Crystal & Symmetry & Case & Functional & Remark & Result \\
\hline
F_O defect in a-In-Ga-Zn-O with a cation ratio of In:Ga:Zn = 4:2:3 & - & O site, original bond lengths Ga–O 1.82 Å, Zn–O 1.97 and 2.02 Å, In–O 2.26 Å & DFT (r2SCAN) & a learned potential made the glass; not checked against measurements; one site in one model & Fermi level, counted upwards from the conduction band minimum, at which the ion takes two electrons and parts into a neutral O vacancy and a distant ion (charge +1) 0.68 eV \\
NH2/H-terminated Si(100)-(2×1) (one of each per dimer, all NH2 on the same side of the dimer row) & - & band of the rock of CH3 bonded to Si (the 3rd highest in wavenumber of 3 such; one mode per cell) at the reacting site after the step N-H* + SiMe3(NMe2) → N-SiMe3* + HNMe2, slab model with a cell area of 1.2 nm² & DFT (PBEsol) & not checked against measurements; the product may have lower forms; rough, from few k-points & in-plane IR intensity per cell (x + y) 1.5 km/mol \\
bare a-Al2O3 surface & - & F atom (bonded to W; one of 4 alike) of intact adsorbed WF6, coverage 0.90 × 10¹⁴ cm⁻² & PBEsol ΔSCF on r2SCAN+rVV10 geometries & not checked against measurements; one small patch, and a learned potential made the glass; partly dissociated, with a bond stretched by over 18%; at best metastable, as a reacted form is lower; less sure, as electrons probably drifted into a level that the hole pulls down & F 1s core-level shift (CLS) from the line of F bound to W in gas-phase WF6 -1.70 eV \\
Al(N,N'-diisopropylacetamidinate)Cl2* → AlCl2* + N,N'-diisopropylacetamidinate* on Al-terminated Ni2Al3(10-11) & - & iPr-amd: N,N'-diisopropylacetamidinate & rev-vdW-DF2 & - & aluminum-nitrogen distance in the activated complex (bond being broken) 2.69 Å; imaginary frequency of the transition state (magnitude, rigid slab) 105 cm⁻¹; q_Bader(ads) at the TS -1.75 e; ZPE correction to Ea,fwd 0.02 eV \\
Ir(111), with a quarter layer of O in fcc hollows (2×2) & - & C atom (bonded to 3 H and N; one of 8 alike) of intact adsorbed Ti(NMe2)4, coverage 0.98 per nm² & PBEsol ΔSCF on r2SCAN+rVV10 geometries & not checked against measurements; partly dissociated, with a bond stretched by over 18% & core-level C 1s binding-energy shift (relative to C bonded to 3 H and N in gaseous Ti(NMe2)4, a mean over 8 such atoms, after adding the adsorbate-free surface's work function) -0.52 eV \\
amorphous gallium zinc oxide with an atomic Ga:Zn ratio of 1:1 & - & O atom (bonded to 1 Ga and 2 Zn at 1.79 to 2.01 Å), quenched sample no. 6, free of defects & LAK on r2SCAN geometries & such values missed their lab check; a learned potential made the glass; the sign means little, as η is near 1 & nuclear quadrupole coupling constant C_Q of ¹⁷O 4.37 MHz \\
gaseous NbF4(NHtBu) & - & name: (tert-butylamido)tetrafluoroniobium & binary-encounter-Bethe (BEB) theory on Hartree-Fock orbitals with an ωB97M-V threshold & not checked against measurements & maximum of the total ionization cross section σ_ion(E) for electron collisions 18.3 Å²; electron energy at the peak of the ionisation cross section 96 eV \\
alpha-quartz SiO2 & - & defect pair of zirconium at the silicon position and nitrogen at the oxygen position, charge +2, spin 1/2, about C1 symmetry, nucleus: N with 1 O at 1.32 Å, 1 Si at 1.79 Å and 1 Zr at 2.17 Å, part of the defect and with the most spin & PBEsol on HSE06 geometries & - & ¹⁴N Fermi contact hyperfine constant 17.8 MHz; nitrogen-14 anisotropic hyperfine parameter (A∥ − a)/2 27.8 MHz; quadrupolar coupling constant CQ for nitrogen-14 -5.25 MHz; Voronoi atomic spin population ρ 0.549 electrons \\
In-Ga-Zn oxide (amorphous, 2:3:1 metal atomic ratio) & - & Ga atom (bonded to 4 O; 3.81 Å from the defect) at an O vacancy holding one H (charge -1; as H on metal; the missing O was bonded to 1 In, 2 Ga and 1 Zn; nearest metals In at 1.6 Å, Ga at 2.0 Å, Ga at 2.1 Å, Zn at 2.7 Å and Ga at 3.5 Å) & LAK on r2SCAN geometries & such values missed their lab check; a learned potential made the glass; it may ionize in a larger cell; metals trap two of the electrons, and in HSE06 such forms are almost never as stable as charge +1 & ⁷¹Ga quadrupole coupling constant (C_Q) -15.2 MHz \\
In-Ga-Zn oxide (amorphous, 1:2:1 metal atomic ratio) & - & Ga atom (bonded to 5 O; 3.08 Å from the defect) at interstitial H (charge -1; as a hydroxyl; nearest metals Ga at 2.5 Å, In at 2.7 Å, In at 3.0 Å, Ga at 3.1 Å and Zn at 3.1 Å) & DFT (r2SCAN) & not checked against measurements; a learned potential made the glass; it may ionize in a larger cell; metals trap two of the electrons, and in HSE06 such forms are almost never as stable as charge +1; without the cell's charged background, about 0.2 eV higher per unit of positive charge; with the core hole its sign may differ & initial-state contribution to the Ga 1s binding energy shift from the average over Ga atoms in the defect-free film -0.09 eV; initial-state contribution to the Ga 1s binding energy shift, referenced to the same atom with no defect present -0.01 eV \\
gas-phase ion-pair formation e⁻ + VHEt3 → VEt3⁺ (rearranged) + H⁻ + e⁻ & - & - & ωB97M-V//ωB97X-D3(BJ) & not checked against measurements & reaction threshold energy from thermochemistry at 0 K 7.70 eV \\
bare rutile SnO2(110) & - & ordered monolayer of the alcohol C4H10O (R-OH → RO* + H*, R = butyl, H* on a surface anion) & BEEF-vdW on rev-vdW-DF2 geometries & this kind of calculation missed its lab check; sensitive to the slab's thickness; at one density or more, protons moved, so the layer isn't quite the equation's product & surface density that minimises the energy per adsorbed molecule (2.33, 3.11 and 4.66 compared) 2.33 molecules/nm² \\
BN & F-43m & defect pair of the boron vacancy and carbon at the nitrogen position, charge 0, spin 1, about C3v symmetry, nucleus: N with 4 B at 1.56 to 1.58 Å, 2.47 Å from the atom with the most spin, mean of 3 alike & hybrid DFT (HSE06) & - & ¹⁴N Fermi contact hyperfine constant 2.89 MHz; nitrogen-14 anisotropic hyperfine parameter (A∥ − a)/2 1.11 MHz; quadrupolar coupling constant CQ for nitrogen-14 0.23 MHz; asymmetry of the EFG tensor 0.02; Voronoi atomic spin population ρ 0.033 electrons; s contribution to the site's PAW-sphere spin magnetisation 0.002 electrons \\
Re cluster with 3 atoms on Cu(111) & - & lowest-energy flat-lying configuration & r2SCAN+rVV10 & - & closest Re···Re contact within the cluster 2.34 Å; shortest bond length to surface Cu 2.45 Å; Σq_Bader over the cluster atoms 0.18 e; sum of the Hirshfeld spin moments of the cluster atoms 3.0 Bohr magnetons; cluster–support adhesion energy, E_adh (gas-phase cluster fixed in the adsorbed geometry as reference, positive for binding) 8.40 eV \\
HfSiO4 & I41/amd & defect pair of fluorine at the oxygen position and boron at the silicon position, charge -1, spin 1/2, about Cs symmetry, nucleus: O with 1 Si at 1.65 Å and 2 Hf at 2.08 to 2.25 Å, 2.85 Å from the atom with the most spin, mean of 2 alike & hybrid DFT (HSE06) & this charge is never the stable one & smallest-magnitude principal value of the ¹⁷O hyperfine tensor -42.7 MHz; principal component of A(¹⁷O) with the second-largest magnitude -42.8 MHz; largest-magnitude principal value of the ¹⁷O hyperfine tensor -62.8 MHz; core correction A1c to the ¹⁷O Fermi-contact hyperfine coupling 4.51 MHz \\
(-111) surface of HfF4 & - & reaction Hf* + 4 F* + Sn(acac)2(g) → Hf vacancy + HfF3(acac)(g) + SnF(acac)(g) at a top Hf atom (originally bonded to 6 F), in-plane supercell area: 1.78 nm2 & r2SCAN+rVV10 & this method missed its lab check on which materials etch & total reaction energy per atom removed 2.43 eV \\